First-principles data

Ti₂Co₂Ag (P4/mbm, #127) was studied in r2SCAN, where its ΔEf equals -0.13 eV/atom.

ZrNi₄B (P6/mmm, #191) was studied in r2SCAN, where its ΔEf equals -0.44 eV/atom.

LaPd₃Ga₉ (C2/m, #12) was studied in r2SCAN, where its ΔEf equals -0.45 eV/atom.

Within r2SCAN, CsInMo₂O₈ (P3̄m1, #164) is found to have a ΔEf of -2.15 eV/atom.

Within r2SCAN+rVV10, CsAuS₃ (C2/c, #15) is found to have a ΔEf of -0.58 eV/atom.

Within r2SCAN, Hf₂MnGa₃ (P6₃/mmc, #194) is found to have a ΔEf of -0.47 eV/atom.

Within r2SCAN+U, CaMn₂Cm₂Ti₂O₁₂ (P1, #1) is found to have a ΔEf of -2.96 eV/atom.

Within r2SCAN+rVV10, C26H34Br4Ru2 (P-1) is found to have a ΔEf of -0.12 eV/atom.

Within r2SCAN, Sr6Sc2Al4O15 (C2) is found to have a ΔEf of -3.36 eV/atom.

Bi₂NiGaO₆ (R3, #146) was studied in r2SCAN+U, where its ΔEf equals -1.43 eV/atom.

Within r2SCAN, K₂PbZr₃O₈ (R3m, #160) is found to have a ΔEf of -2.90 eV/atom.

Within r2SCAN, MgRh₄CuGa₂ (P4/mmm, #123) is found to have a ΔEf of -0.57 eV/atom.

Y₅PdIn₂ (Pbam, #55) was studied in r2SCAN, where its ΔEf equals -0.57 eV/atom.

KNpGeO₅ (C2/c, #15) was studied in r2SCAN+U, where its ΔEf equals -2.55 eV/atom.

Within r2SCAN+rVV10, La₁₀As₃Se₇ (C2/m, #12) is found to have a ΔEf of -2.18 eV/atom.

Within r2SCAN+rVV10, Rb(NH₃)₂Cl (Ibam, #72) is found to have a ΔEf of -0.73 eV/atom.